Calculated properties

C16H14N2OS2 (C2) by r2SCAN+rVV10 => principal component of the electric field gradient at the oxygen site -17.5 ×10²¹ V/m², ηQ(O) 0.23, size of the O NMR quadrupolar coupling CQ 10.8 MHz, highest O NQR frequency 3.21 MHz
La5Bi3Br (#193) by r2SCAN+rVV10 => Drude plasma energy ħΩ_p 2.06 eV, Fermi-surface rms average of vF 3.21 ×10⁵ m/s, λ × ρ0 41.0 ×10⁻¹⁶ Ω m², lowest free-carrier plasma energy 1.60 eV, largest principal plasma frequency 2.76 eV, resistivity × MFP along the best axis 24.6 ×10⁻¹⁶ Ω m²